DFT results

formula, symmetry, case, functional, remark, result, measured
wolframite-type nickel tungstate, -, at 6 GPa, r²SCAN, -, electron effective mass 0.99 m_0, -
LuZnGe, #194, -, OFR2, doubtful: it relaxed to a cell whose proportions differ from the given one's by over 8%, E_f -0.58 eV atom⁻¹, -
C12H12Br2Cl2AuN2, #2, +1.2% uniaxial strain along [100], rVV10, -, density of states within about 0.4 eV of the Fermi energy 0.091 states/eV per atom, -
TaNi7, #139, -, PBEsol+DMFT, -, largest paramagnetic-state d-shell local moment at long times 0.260 μ_B; largest instantaneous d-shell moment m_inst 1.031 μ_B; quasiparticle mass enhancement 1.820, -
SiGe, #119, -, GGA-PBEsol, -, E_f 0.22 eV atom⁻¹, -
Ba2MnNbO6, #225, spins alternating (001) planes, rMGGAC, -, net magnetic moment μ 0.00 μ_B/atom, -
MnIrCoAl, P4/nmm, -, rVV10, -, incompressibility 198 GPa, -
NaVF3, #74, -, HSEsol, -, calculated energy band gap 2.45 eV, -
SiSn, #186, -, GGA-PBEsol, -, relative total energy (P3m1 phase taken as zero) 13.69 meV/atom, -
Sb2Ga2SSe5, #8, -1.5% uniaxial strain along [001], HSE06+D3, -, V/N 24.3 A^3/atom, -
AgGaTe2, P3m1, -, r²SCAN, -, ρ_calc 6.580 g/cm³; mean NN distance 2.760 angstrom; lattice parameter along the a axis 4.089 angstrom; lattice parameter c 7.543 angstrom; d_avg (Te site to first-shell neighbours) 2.845 angstrom, "AgGaTe2 (chalcopyrite, I-42d): density = 6.05 g/cm³ (X-ray)"
ZnSnCl6, #148, +1.5% biaxial strain in the (0001) plane, PET-OMat-S (machine-learned potential), -, V/N 25.0 A^3/atom, -
BaFeNiP2O8, #146, -, CHGNet 0.3.0 (machine-learned potential), -, V/N 12.8 A^3/atom, -
C2H9N4Te4P, #9, -, PBEsol+D3, -, directionally averaged hole effective mass (harmonic mean) 0.994 m_0, -
tungsten mononitride, #186, "+1.6% biaxial strain in the (0001) plane, other dimensions held", DFT-LDA, -, density of states within about 0.4 eV of the Fermi energy 0.379 states/eV per atom, -
Mg3Y2LuN3O3, C2/m, -, GGA-PBEsol, -, Debye characteristic temperature from elastic data 644.8 K, -
YScInN3, Imm2, -, DFT-LDA, -, calculated energy band gap 1.09 eV, -
PtIr2NiGe4, Pm, -, PET-OMat-S (machine-learned potential), -, E_f -0.36 eV atom⁻¹, -
CsMnOSe, #129, on the lattice of TlMnOSe, r2SCAN+rVV10, -, density of states within about 0.2 eV of the Fermi energy 0.656 states/eV per atom; spin polarisation in the vicinity of the Fermi level 99.09 %; maximum site-projected spin moment 3.989 μ_B, -
V3In, P4/mmm, -, HISS, -, density of states within about 0.2 eV of the Fermi energy 0.482 states/eV per atom; ⟨vF⟩ 2.894 10⁵ m/s, -
LiNbRuGe, #216, -, PET-OMat-S+D3(BJ) (machine-learned potential), -, V/N 13.8 A^3/atom, -
Sc3Ag3Te2Se4, #12, +2.25% shear strain between [001] and [010], GGA-PBEsol, -, energy difference ΔE with respect to the unstrained lattice 0.679 meV/atom; shearing stress (τ) 0.437 GPa, -
Ca4PtAg, #15, -, GGA-PBEsol, -, E_f -0.45 eV atom⁻¹, -
LuScTe2, #164, -, PET-OMat-S (machine-learned potential), -, Hill shear modulus 24.53 GPa; Hill Young's modulus EH 65.17 GPa; second-order elastic constant C11 81.32 GPa; second-order elastic constant C12 45.80 GPa; second-order elastic constant C13 59.32 GPa; second-order elastic constant C33 82.66 GPa, -